Q: What does DFT-LDA give for wurtzite ZnO alloyed with Ca at 41.7% of the cation sites (0 GPa, Zn₂₈Ca₂₀O₄₈ quasirandom supercell, single configuration) (remark: not checked against measurements)?
A: The stiffened longitudinal acoustic velocity along c is 5.74 km s⁻¹.

Q: What does DFT-LDA give for wurtzite AlN with Mg on 16.7% of the cation sites and Ta on 8.33% of the cation sites ((0001) film at -1% biaxial strain, one quasi-random Al36Mg8Ta4N48 cell) (remark: not checked against measurements)?
A: The stiffened longitudinal acoustic velocity along c is 8.94 km s⁻¹.

Task: estimate the GGA-PBEsol result for wurtzite AlN with Mg on 16.7% of the cation sites and Si on 16.7% of the cation sites ((0001) film at 0% biaxial strain, one quasi-random Al32Mg8Si8N48 cell) (remark: not checked against measurements).
Answer: stiffened longitudinal acoustic velocity along c 10.40 km s⁻¹

Task: estimate the DFT-LDA result for wurtzite AlN alloyed with In at 50% of the cation sites (0 GPa, Al₂₄In₂₄N₄₈ quasirandom supercell, single configuration).
Answer: stiffened longitudinal acoustic velocity along c 7.53 km s⁻¹

Q: What does GGA-PBEsol give for wurtzite AlN with Hf on 4.17% of the cation sites and C on 4.17% of the anion sites (0 GPa, Al₄₆Hf₂C₂N₄₆ quasirandom supercell, single configuration)?
A: The stiffened longitudinal acoustic velocity along c is 9.95 km s⁻¹.

Task: estimate the HSE result for wurtzite AlN alloyed with B at 16.7% of cation sites, with B filling contiguous (0001) planes in turn (variable-cell relaxation to zero stress, Al₄₀B₈N₄₈ supercell).
Answer: stiffened longitudinal acoustic velocity along c 11.53 km s⁻¹

Q: What does r2SCAN+rVV10 give for wurtzite AlN co-doped with Zn (16.7% of cation sites) and Si (16.7% of cation sites) (film orientation (0001), +2% biaxial strain, Al₃₂Zn₈Si₈N₄₈ simulation cell, one quasi-random structure) (remark: not checked against measurements)?
A: The stiffened longitudinal acoustic velocity along c is 9.93 km s⁻¹.

Q: What does GGA-PBEsol give for wurtzite AlN co-doped with Mg (8.33% of cation sites) and Hf (8.33% of cation sites) (0 GPa, Al₄₀Mg₄Hf₄N₄₈ quasirandom supercell, single configuration)?
A: The stiffened longitudinal acoustic velocity along c is 8.85 km s⁻¹.

Task: estimate the DFT-LDA result for wurtzite AlN co-doped with Ca (8.33% of cation sites) and Sn (8.33% of cation sites) (0 GPa, Al₄₀Ca₄Sn₄N₄₈ quasirandom supercell, single configuration).
Answer: stiffened longitudinal acoustic velocity along c 9.44 km s⁻¹

Q: What does GGA-PBEsol give for wurtzite Al₀.₆₇Sc₀.₃₃N alloyed with Y at 8.33% of the cation sites (film orientation (0001), +2% biaxial strain, Al₂₈Sc₁₆Y₄N₄₈ simulation cell, one quasi-random structure) (remark: not checked against measurements)?
A: The stiffened longitudinal acoustic velocity along c is 7.75 km s⁻¹.

Task: estimate the r²SCAN result for wurtzite GaN co-doped with Zn (8.33% of cation sites) and Ti (8.33% of cation sites) (0 GPa, Ga₄₀Zn₄Ti₄N₄₈ quasirandom supercell, single configuration) (remark: not checked against measurements).
Answer: stiffened longitudinal acoustic velocity along c 7.81 km s⁻¹

Task: estimate the r2SCAN+rVV10 result for wurtzite GaN co-doped with Li (4.17% of cation sites) and Zr (8.33% of cation sites) (0 GPa, Ga₄₂Zr₄Li₂N₄₈ quasirandom supercell, single configuration) (remark: not checked against measurements).
Answer: stiffened longitudinal acoustic velocity along c 7.59 km s⁻¹

Task: estimate the r²SCAN result for wurtzite GaN co-doped with Mg (25% of cation sites) and Nb (12.5% of cation sites) (0 GPa, Ga₃₀Mg₁₂Nb₆N₄₈ quasirandom supercell, single configuration) (remark: not checked against measurements).
Answer: stiffened longitudinal acoustic velocity along c 7.23 km s⁻¹

Task: estimate the DFT-LDA result for wurtzite-structure ZnO with 12.5% cation-site occupancy by aluminum and 6.25% charge-compensating metal-site vacancies (0 GPa, Zn₃₉Al₆O₄₈ quasirandom supercell, single configuration) (remark: not checked against measurements).
Answer: stiffened longitudinal acoustic velocity along c 6.34 km s⁻¹

Task: estimate the GGA-PBEsol result for wurtzite AlN co-doped with Ca (8.33% of cation sites) and Hf (8.33% of cation sites) (film orientation (0001), 0% biaxial strain, Al₄₀Ca₄Hf₄N₄₈ simulation cell, one quasi-random structure) (remark: not checked against measurements).
Answer: stiffened longitudinal acoustic velocity along c 8.58 km s⁻¹

Task: estimate the DFT-LDA result for wurtzite GaN with Mg on 8.33% of the cation sites and Ti on 8.33% of the cation sites ((0001) film at -2% biaxial strain, one quasi-random Ga40Mg4Ti4N48 cell) (remark: not checked against measurements).
Answer: stiffened longitudinal acoustic velocity along c 8.15 km s⁻¹

Q: What does DFT-LDA give for wurtzite AlN alloyed with Sc at 16.7% of the cation sites (film orientation (0001), 0% biaxial strain, Al₄₀Sc₈N₄₈ simulation cell, one quasi-random structure) (remark: not checked against measurements)?
A: The stiffened longitudinal acoustic velocity along c is 9.63 km s⁻¹.

Task: estimate the r2SCAN+rVV10 result for wurtzite GaN alloyed with Lu at 16.7% of the cation sites (film orientation (0001), -1% biaxial strain, Ga₄₀Lu₈N₄₈ simulation cell, one quasi-random structure) (remark: not checked against measurements).
Answer: stiffened longitudinal acoustic velocity along c 6.81 km s⁻¹

Q: What does r2SCAN+rVV10 give for wurtzite GaN with Li on 2.08% of the cation sites and Hf on 4.17% of the cation sites (stress-free, one quasi-random Ga45Hf2LiN48 cell) (remark: not checked against measurements)?
A: The stiffened longitudinal acoustic velocity along c is 7.70 km s⁻¹.

Q: What does GGA-PBEsol give for wurtzite AlN with Si on 18.8% of the cation sites and compensating vacancies on 6.25% of the cation sites (stress-free, one quasi-random Al36Si9N48 cell)?
A: The stiffened longitudinal acoustic velocity along c is 10.40 km s⁻¹.

Q: What does r2SCAN+rVV10 give for wurtzite GaN alloyed with Gd at 16.7% of the cation sites (film orientation (0001), +1% biaxial strain, Ga₄₀Gd₈N₄₈ simulation cell, one quasi-random structure) (remark: not checked against measurements)?
A: The stiffened longitudinal acoustic velocity along c is 6.69 km s⁻¹.

Task: estimate the HSE result for wurtzite GaN alloyed with Y at 33.3% of the cation sites (0 GPa, Ga₃₂Y₁₆N₄₈ quasirandom supercell, single configuration) (remark: not checked against measurements).
Answer: stiffened longitudinal acoustic velocity along c 6.55 km s⁻¹

Q: What does r2SCAN+rVV10 give for wurtzite AlN co-doped with 12.5% Mg and 12.5% Hf on the cation sublattice, with the dopants restricted to every other basal plane (variable-cell relaxation to zero stress, Al₃₆Mg₆Hf₆N₄₈ supercell)?
A: The stiffened longitudinal acoustic velocity along c is 8.54 km s⁻¹.

Task: estimate the r²SCAN result for wurtzite Ga0.75Sc0.25N with Y on 12.5% of the cation sites (stress-free, one quasi-random Ga30Sc12Y6N48 cell) (remark: not checked against measurements).
Answer: stiffened longitudinal acoustic velocity along c 6.71 km s⁻¹

Q: What does HSE give for wurtzite Al0.75Sc0.25N with Zn on 4.17% of the cation sites and O on 4.17% of the anion sites (stress-free, one quasi-random Al34Sc12Zn2N46O2 cell)?
A: The stiffened longitudinal acoustic velocity along c is 9.19 km s⁻¹.

Task: estimate the GGA-PBEsol result for wurtzite GaN alloyed with B at 8.33% of the cation sites (film orientation (0001), -3% biaxial strain, Ga₄₄B₄N₄₈ simulation cell, one quasi-random structure) (remark: not checked against measurements).
Answer: stiffened longitudinal acoustic velocity along c 8.46 km s⁻¹

Q: What does r²SCAN give for wurtzite GaN co-doped with Zn (25% of cation sites) and Si (25% of cation sites) (0 GPa, Ga₂₄Zn₁₂Si₁₂N₄₈ quasirandom supercell, single configuration) (remark: not checked against measurements)?
A: The stiffened longitudinal acoustic velocity along c is 8.54 km s⁻¹.

Q: What does r²SCAN give for wurtzite ZnO alloyed with Mg at 50% of the cation sites (film orientation (0001), -1% biaxial strain, Zn₂₄Mg₂₄O₄₈ simulation cell, one quasi-random structure) (remark: not checked against measurements)?
A: The stiffened longitudinal acoustic velocity along c is 7.33 km s⁻¹.

Q: What does r²SCAN give for wurtzite Al0.75Sc0.25N with Be on 6.25% of the cation sites and compensating vacancies on 2.08% of the N sites (stress-free, one quasi-random Al33Sc12Be3N47 cell)?
A: The stiffened longitudinal acoustic velocity along c is 9.33 km s⁻¹.

Task: estimate the DFT-LDA result for Mg/Zr co-substituted wurtzite-type AlN with cation fractions x_Mg = 25% and x_Zr = 25% and the dopants successively filling adjacent cation planes normal to [0001] (variable-cell relaxation to zero stress, Al₂₄Mg₁₂Zr₁₂N₄₈ supercell).
Answer: stiffened longitudinal acoustic velocity along c 7.98 km s⁻¹

Q: What does r2SCAN+rVV10 give for wurtzite GaN with Mg on 4.17% of the cation sites and O on 4.17% of the anion sites (0 GPa, Ga₄₆Mg₂N₄₆O₂ quasirandom supercell, single configuration) (remark: not checked against measurements)?
A: The stiffened longitudinal acoustic velocity along c is 8.08 km s⁻¹.

Task: estimate the GGA-PBEsol result for B4-type GaN with 16.7% of its cation sites occupied by Sc, columnar dopant ordering along the c axis (variable-cell relaxation to zero stress, Ga₄₀Sc₈N₄₈ supercell) (remark: not checked against measurements).
Answer: stiffened longitudinal acoustic velocity along c 7.51 km s⁻¹